First-principles data

compound & system & functional & remark & log10 of the reaction probability per collision from the gas (300 °C, if the layer doesn't block it) \\
\hline
the reaction N2H4* → 2 NH2* on Ru(0001) precovered with 1.3 dmbd per nm² & 1.59 nm² cell, dmbd: 2,3-dimethylbutadiene & harmonic transition-state theory on r2SCAN+rVV10//rev-vdW-DF2 & the same calculation in rev-vdW-DF2 missed its lab check on clean surfaces' barriers; any barrier to entering the layer is left out & 0.0 \\